Simulation summary

| crystal | system | theory | remark | activation energy from the adsorbed reactant [eV] |
|---|---|---|---|---|
| reaction Ru(C2H5)Cp(CO)2* → Ru(CH3CH)Cp(CO)2* + H* on Ru(0001) precovered with 3.8 NH per nm² | 1.59 nm² of surface per periodic cell | RPBE//rev-vdW-DF2 | the reactant is unbound in this method, so this means little | 0.68 |
| reaction Mo(CH2CHCH2)(Cp)* → Mo(Cp)* + CH2CHCH2* on Mo(321) | - | rev-vdW-DF2 | this method missed its lab check | 1.15 |
| CH2CCCHCHCH(a) → CH2CCCHCHC(a) + H(a) on the Rh(211) facet | - | rev-vdW-DF2 | this method missed its lab check | 0.50 |